Simulation summary

With DFT-r2SCAN, we obtain for a (010)-oriented surface of beta-WP$_{2}$ (22.3 Å film) a density of states within about 0.2 eV of the Fermi energy of 0.248 states/eV per atom. Calculations on a (110) thin film of MnCo$_{2}$Si (about 8 Å thick, with Fe for the outermost Co) with DFT-PBEsol (remark: doubtful) yield a density of states within about 0.2 eV of the Fermi energy of 0.926 states/eV per atom. With DFT-PBE, we obtain for a (001)-oriented surface of testibiopalladite (PdSbTe) (10.0 Å film) a density of states within about 0.2 eV of the Fermi energy of 0.422 states/eV per atom. Calculations on a (001)-oriented surface of NiB (Cmcm, orthorhombic) (10.4 Å film) with revPBE yield a density of states within about 0.2 eV of the Fermi energy of 0.283 states/eV per atom. Calculations on a (11$\bar{2}$0)-oriented surface of BaSi$_{2}$ (P6/mmm, hexagonal) (16.4 Å film) with PBE+D3(BJ) (remark: doubtful) yield a density of states within about 0.2 eV of the Fermi energy of 0.373 states/eV per atom. With DFT-PBEsol, we obtain for the (010) surface of MnP-type PdSi (Pnma) (6.9 Å film) a density of states within about 0.2 eV of the Fermi energy of 0.406 states/eV per atom. Calculations on a (100)-oriented surface of PtPdGe$_{2}$ (Pmn2$_{1}$, orthorhombic) (7.3 Å film) with DFT-PBEsol yield a density of states within about 0.2 eV of the Fermi energy of 0.430 states/eV per atom. Calculations on a (100)-oriented surface of Cu$_{2}$MnSn (Ama2, orthorhombic) (4.3 Å film) with DFT-PBEsol (remark: not the ground state) yield a density of states within about 0.2 eV of the Fermi energy of 0.624 states/eV per atom, a spin polarization ratio near the Fermi energy of -26.65 % and a largest atomic spin magnetic moment of 3.557 Bohr magnetons. Calculations on a (001)-oriented surface of NaCl-type HfC (14.0 Å film) with DFT-PBE yield a density of states within about 0.2 eV of the Fermi energy of 0.147 states/eV per atom. With DFT-PBEsol, we obtain for LaRh$_{2}$B$_{2}$C (I4/mmm, tetragonal) a density of states within about 0.2 eV of the Fermi energy of 0.367 states/eV per atom. Calculations on IrAl$_{3}$ (P6$_{3}$/mmc, hexagonal) with DFT-PBE yield a density of states within about 0.2 eV of the Fermi energy of 0.241 states/eV per atom. With DFT-r2SCAN, we obtain for a (11$\bar{2}$0)-oriented surface of Ce$_{2}$NiSi$_{3}$ (P$\bar{6}$m2, hexagonal) (4.0 Å film) a density of states within about 0.2 eV of the Fermi energy of 1.605 states/eV per atom. With DFT-PBEsol, we obtain for a (001)-oriented surface of ZrTi$_{4}$N$_{5}$ (I4/m, tetragonal) (6.5 Å film) a density of states within about 0.2 eV of the Fermi energy of 0.456 states/eV per atom. Calculations on a (010)-oriented surface of TaW$_{3}$Mo (Fmm2, orthorhombic) (9.0 Å film) with DFT-PBEsol yield a density of states within about 0.2 eV of the Fermi energy of 0.723 states/eV per atom. With DFT-PBEsol, we obtain for a (11$\bar{2}$0)-oriented surface of Ta$_{2}$BP (R$\bar{3}$m, rhombohedral) (10.0 Å film) a density of states within about 0.2 eV of the Fermi energy of 0.378 states/eV per atom. Calculations on the (001) surface of MnP-type IrSi (Pnma) (12.6 Å film) with revPBE yield a density of states within about 0.2 eV of the Fermi energy of 0.468 states/eV per atom. With DFT-PBEsol, we obtain for a (001) film of HfVGe (about 7 Å thick (on the ordered crystal's own axes), with As for the outermost Ge) a density of states within about 0.2 eV of the Fermi energy of 0.601 states/eV per atom. With WC, we obtain for fluorite-type LaH$_{2}$ (Fm$\bar{3}$m, cubic) a density of states within about 0.2 eV of the Fermi energy of 0.307 states/eV per atom and a mean Fermi velocity ⟨v$_{F}$⟩ of 5.257 10⁵ m/s. Calculations on a (110)-oriented surface of Ta$_{2}$MoCo (Fm$\bar{3}$m, cubic) (8.9 Å film) with rev-vdW-DF2 yield a density of states within about 0.2 eV of the Fermi energy of 0.881 states/eV per atom, a spin polarization ratio near the Fermi energy of 8.84 % and a largest atomic spin magnetic moment of 0.839 Bohr magnetons. Calculations on an ultrathin sheet of VGe$_{2}$As (R3m, rhombohedral) (1 layer) with rev-vdW-DF2 yield a density of states within about 0.2 eV of the Fermi energy of 0.411 states/eV per atom. Calculations on a (001) thin film of Co$_{3}$Se$_{4}$ (about 11 Å thick, with S for the outermost Se) with DFT (LDA) yield a density of states within about 0.2 eV of the Fermi energy of 0.930 states/eV per atom. Calculations on a (100)-oriented surface of FeB-type TiSi (Pnma, orthorhombic) (16.3 Å film) with DFT-r2SCAN yield a density of states within about 0.2 eV of the Fermi energy of 0.446 states/eV per atom. Calculations on a (110)-oriented surface of fcc Ni (18.4 Å film) with DFT-PBEsol yield a density of states within about 0.2 eV of the Fermi energy of 1.694 states/eV per atom, a spin polarization ratio near the Fermi energy of -81.11 % and a largest atomic spin magnetic moment of 0.788 Bohr magnetons. With DFT-PBE, we obtain for a (11$\bar{2}$0)-oriented surface of HfVN$_{2}$ (P$\bar{6}$m2, hexagonal) (7.3 Å film) a density of states within about 0.2 eV of the Fermi energy of 0.636 states/eV per atom.